Calculated properties

a Ni₂In₃(11-20) slab (space group P-3m1) (6.5 Å thin film) was studied in r2SCAN meta-GGA, where its average distance from each atom to its closest neighbor equals 2.596 Å, its film thickness measured between the outermost atomic centers equals 4.620 Å and its minimum distance between any two atoms equals 2.528 Å.
Ti substituting for Cr in MgCr3VS8 (space group R3m) (1 in 6) was studied in HSE06 hybrid DFT (remark: doubtful: it includes the strain energy of another functional's geometry), where its energy of substitution equals -2.25 eV.
Ge2Sb4STe7 (space group Pm) was studied in HSE06 hybrid DFT, where its calculated largest energy gap near the Fermi level equals 0.510 eV and its calculated E_gap (HOMO-LUMO) equals 0.510 eV.
Br substituting for Te (site 3 of 5) in Sb4SeTe5 (space group Cm) (1 in 15) was studied in DFT-LDA (remark: doubtful: it includes the strain energy of another functional's geometry), where its energy of substitution equals -0.78 eV.